First-principles data

a (111) superlattice of perovskite SrTiO3 and CaHfO3, 3 and 1 cation planes in turn, stress-free by r²SCAN+rVV10 (remark: not checked against measurements) => energy of formation from the perovskites, 0.75 SrTiO₃ + 0.25 CaHfO₃ 102.6 meV per formula unit